Calculated properties

ZnCdMg$_{2}$Se$_{4}$ in Pmm2
functional: DFT-HSE06
remark: doubtful
orientationally averaged effective hole mass (harmonic average): 0.409 mₑ

TlKI$_{2}$ in R3m
functional: SG4
orientationally averaged effective hole mass (harmonic average): 1.257 mₑ
modulus of rigidity (Hill average): 5.37 GPa
Hill Young's modulus E$_{H}$: 14.17 GPa
second-order elastic constant C$_{11}$: 16.98 GPa
second-order elastic constant C$_{12}$: 9.22 GPa

AlInSe$_{2}$ in Cc
functional: DFT (LDA)
remark: doubtful: it relaxed to a cell whose proportions differ from the given one's by over 8%
orientationally averaged effective hole mass (harmonic average): 0.494 mₑ

MgGaInO$_{4}$ in Imma
functional: r²SCAN+D4
orientationally averaged effective hole mass (harmonic average): 1.374 mₑ

Al$_{2}$CaSiGeO$_{8}$ in P3
functional: r²SCAN+D3(BJ)-ATM
remark: doubtful
orientationally averaged effective hole mass (harmonic average): 5.641 mₑ

CdPb$_{4}$Te$_{3}$Se$_{2}$ in C2/m
functional: mBJ
remark: doubtful
orientationally averaged effective hole mass (harmonic average): 0.253 mₑ

Cs$_2$ZnO$_2$ in I4/mmm
functional: DFT-PBEsol
orientationally averaged effective hole mass (harmonic average): 1.816 mₑ
modulus of rigidity (Hill average): 8.63 GPa
Hill Young's modulus E$_{H}$: 23.29 GPa
second-order elastic constant C$_{11}$: 31.64 GPa
second-order elastic constant C$_{12}$: 16.91 GPa

InScN$_{2}$ in P4/nmm
functional: rSCAN
orientationally averaged effective hole mass (harmonic average): 0.509 mₑ